DFT results

## SrCaTi2O6 (space group Pmc2_1)
r2SCAN results
heat of formation: -3.44 eV atom⁻¹